Calculated properties

hafnium diboride (HfB2) (space group P6/mmm), manganese incorporated on the hafnium sublattice; DFT (r2SCAN); Bader charge on Mn 1.02 e; atomic magnetic moment of manganese 3.69 μ_B; relaxation volume ΔV_rel -2.3 Å^3; closest Mn-B contact 2.49 Å; closest Mn-Hf contact 3.12 Å
tantalum(III) nitride (TaN) (space group P-62m), diffusion of interstitial manganese; DFT (r2SCAN); Bader charge of Mn in the lowest-energy configuration -0.40 e; magnetic moment of the manganese atom in the minimum-energy configuration 0 μ_B; relaxation volume in the lowest-energy state 16.0 Å^3; d_min(Mn-N) in the lowest-energy configuration 2.09 Å; d_min(Mn-Ta) in the lowest-energy configuration 2.19 Å